[r²SCAN] 4H-CSi (space group P6_3mc), Cu replacing Si (Cu_Si), 4H polytype, -3 charge state, Si site with 4 C neighbors at 1.89–1.90 Å (remark: such values missed their lab check): initial-state C 1s binding-energy shift from the perfect crystal (mean over 3 atoms 2.0 Å from the defect's centre, the lower in value of 2 sorts there) = -2.30 eV, initial-state C 1s binding-energy shift from the perfect crystal (one atom 2.0 Å from the defect's centre, the higher in value of 2 sorts there) = -2.22 eV